Computed values

* rhombohedral Os$_4$GeSi$_3$(11$\bar{2}$0) (R$\bar{3}$m, #166): r²SCAN surface energy σ 1.73 J/m^2
* KNa3Ga4O8 (P-4): HSE06 calculated E$_g$ (with SOC) 4.54 eV, D$_{calc}$ 3.92 g/cm3, signed distance to the hull of all other phases (positive above) 29 meV atom⁻¹
* MnCo2Si2 (P-3m1): r²SCAN total magnetic moment per atom 0.00 Bohr magnetons per atom
* trigonal LaTiTaO$_6$ (P$\bar{3}$1m, #162): r²SCAN E$_f$ -3.42 eV per atom
* tetragonal Hg$_2$CdZn$_2$Be$_3$Te$_8$ (P$\bar{4}$, #81): r²SCAN+rVV10 static dielectric constant for point-charge screening 12.1
* monoclinic Ca$_2$HfZrO$_6$ (P2$_1$/c, #14): r²SCAN, of the electrons alone, at long wavelengths Δn 0.019
* SrWO4 (P21/c): r²SCAN shear modulus of elasticity 23 GPa, Young's modulus 61 GPa
* trigonal LiTa$_2$S$_4$(0001) (P$\bar{3}$m1, #164): r²SCAN+rVV10 surface energy σ 0.21 J/m^2